First-principles data

orthorhombic Zn₂BeO₃ [Cmc2₁], temperature: 300 by r2SCAN+rVV10 -> c-axis κ_lat at 300 K from first-principles Boltzmann transport (r²SCAN) 22.48 W m⁻¹ K⁻¹
monoclinic Sc₂Ti₂N₃ [C2/m] by r2SCAN meta-GGA -> magnetization M 0.00 Bohr magnetons per atom